Calculated properties

Co2PtNi3 (Amm2) by DFT-PBEsol -> formation energy -0.01 eV/atom
galena (lead monosulfide) (Fm-3m) by SevenNet-0 (machine-learned potential) -> formation energy -0.54 eV/atom [experimental value: formation enthalpy = -100.4 kJ/mol (298 K)]
BaPbZn2Sb2F2 (P4mm), 1/1 superlattice by vdW-DF-C09 -> formation energy -1.43 eV/atom
NiCuSn4 (P4/mmm) by DFT-r2SCAN -> formation energy -0.02 eV/atom
RbAuC2 (P4/mmm) by DFT-PBEsol -> formation energy 0.25 eV/atom
Ga2AlInO4 (R-3m), 1 + 1 superlattice by rSCAN (remark: doubtful: it includes the strain energy of another functional's geometry) -> formation energy -1.82 eV/atom
Ba2Cd (I4/mmm) by DFT-r2SCAN -> formation energy -0.27 eV/atom
Ca2Ga4SnGe (Cmmm) by vdW-DF2 -> formation energy -0.28 eV/atom